* zinc-blende SiGe [F-43m], C on Si's site next to a vacancy of Si, an ordered alloy, charge +1, Cs symmetry: r2SCAN (remark: the cell may be too small; may depend on the cell's size and k-points) mean distance from C to 4 Ge neighbours (for the defect's C) 2.099 Å, net spin moment 1 μB